Computed values

DFT-r2SCAN gives monoclinic Ba2Mg2Al [C2/m] a mean atomic volume of 35.6 Å^3/atom.
PBEsol+D3 predicts that cubic ordered RbCd0.5Zn0.5F3 [Fm-3m] has a mean atomic volume of 15.2 Å^3/atom.
DFT-PBEsol predicts that cubic ZrIrAgIn [F-43m] has a mean atomic volume of 17.8 Å^3/atom.
DFT-r2SCAN gives monoclinic Pd3Pt3Ag2 [C2/m] a mean atomic volume of 15.5 Å^3/atom.